Simulation summary

## HfO₂ [Pca2₁, no. 29], strontium-on-hafnium substitution neighboring an interstitial hydrogen atom (Sr_Hf–Hᵢ), charge 0, spin 1/2, about C1 symmetry, nucleus: Hf with 7 O at 2.02 to 2.24 Å, 3.1 Å from the atom with the most spin
HSE06 results
remark: this charge is never the stable one; the electron may be partly the host's own; the isotropic part lacks core polarization
principal component of A(¹⁷⁷Hf) with the smallest absolute value: -6.05 MHz
¹⁷⁷Hf HFC principal value A_ii (second largest in magnitude): -6.16 MHz
principal component of A(¹⁷⁷Hf) with the largest absolute value: -6.88 MHz